At the r2SCAN + spin-orbit coupling level, orthorhombic Ca1 Mg1 P2 Ra1 in Cmc2_1 shows a spin-splitting energy ΔE (VB) of 8 meV, a k-linear spin-splitting coefficient of the valence band of 0.18 eV Å and a CB spin splitting of 0.00 meV.
At the r2SCAN+rVV10 shifted to the HSE06 gap level, starkeyite (MgSO4·4H2O) shows a RI (589 nm, ⊥ bc plane) of 1.51, a nc(589 nm) of 1.53 and a b-axis refractive index at 589 nm of 1.53. In the lab, MgSO4·4H2O (P21/c) shows a refractive index of 1.497 (leonhardtite (starkeyite), at 589 nm, greatest principal value) and a refractive index of 1.491 (leonhardtite (starkeyite), at 589 nm, middle principal value).